Simulation summary

r²SCAN+rVV10 gives hexagonal La₂O₃(0001) with 7.5 HBr nm⁻² adsorbed on the initially clean surface (A = 1.20 nm² per surface cell) (remark: a rebuilt layer, which a real surface needn't reach) a ⟨q_Bader⟩ before modification, surface La sites taking up 1 added Br of 2.08 e, a mean atoms-in-molecules (AIM) Bader charge after the modification for surface La having 1 added Br in its coordination shell of 2.14 e, a mean interatomic distance, prior to modification, along the La–O back bonds that stay intact, for surface La binding 1 added Br of 2.466 Å and a mean La–O back-bond length after modification, intact back bonds of surface La bonded to 1 added Br of 2.471 Å.

r²SCAN ΔSCF on r²SCAN+rVV10 geometries gives a surface Cu atom (bonded to 8 Cu, and to Cl and Hf of the adsorbate; 0.1 Å above the adsorbate-free surface's top heavy atom; one of 4 alike) beside intact adsorbed HfCl4 on clean (100) surface of copper (coverage = 0.99/nm2) (remark: its lab check passed, but had no case like this) a BE(Cu 2p3/2) relative to the Fermi edge with single-line experimental calibration of 932.51 eV, a XPS chemical shift of Cu 2p3/2 from the substrate component of -0.30 eV, an initial-state component of the Cu 2p3/2 binding energy shift with respect to the substrate line of -0.47 eV and a core-hole screening contribution to the Cu 2p3/2 BE shift relative to the substrate signal of 0.17 eV.